Pb2CdSeTe2 (C2/m, no. 12), (110)-oriented surface, thickness t = 8.3 Å by DFT-LDA (remark: doubtful: it includes the strain energy of another functional's geometry) → surface energy 0.38 J/m2
MnAuO3 (P21/m), (100) surface, 8.9 Å film by r2SCAN meta-GGA (remark: not the ground state) → surface energy 1.23 J/m2
ordered Sr0.5Ca0.5TiO3 (I-42m, no. 121), (100)-oriented surface, thickness t = 8.1 Å by r2SCAN meta-GGA → surface energy 1.19 J/m2
NbIr4Al5 (P4/mmm), (110) surface, 6.3 Å film by PET-OMat-S (machine-learned potential) → surface energy 1.87 J/m2
Fe5Ga intermetallic (C2/m, no. 12), (010)-oriented surface, thickness t = 8.0 Å by HSE06 hybrid DFT (remark: doubtful: it includes the strain energy of another functional's geometry) → surface energy 1.84 J/m2
NaCuC2 (sodium copper carbide) (P4/mmm, no. 123), (110)-oriented surface, thickness t = 13.1 Å by MACE-MPA-0 (machine-learned potential) → surface energy 0.37 J/m2
Hf2Nb2Zn intermetallic (I4/mmm, no. 139), (110)-oriented surface, thickness t = 4.7 Å by optPBE-vdW → surface energy 1.90 J/m2
CrFeSi (chromium iron silicide) (F-43m, no. 216), (110)-oriented surface, thickness t = 9.4 Å by r2SCAN meta-GGA → surface energy 3.01 J/m2
Hf6CuTe2 (P-62m), (10-10) surface, 13.0 Å film by r2SCAN+D3(BJ)-ATM → surface energy 1.56 J/m2
Fe4PdNi5 intermetallic (Pmmm, no. 47), (110)-oriented surface, thickness t = 6.1 Å by DFT-LDA (remark: doubtful: it includes the strain energy of another functional's geometry) → surface energy 2.79 J/m2
Fe7Si (iron silicide) (I4/mmm, no. 139), (100)-oriented surface, thickness t = 5.9 Å by HISS (remark: doubtful: it includes the strain energy of another functional's geometry) → surface energy 1.85 J/m2
Sc2GaSn3 (I41/amd), (001) surface, 15.1 Å film by DFT (PBEsol) → surface energy 1.00 J/m2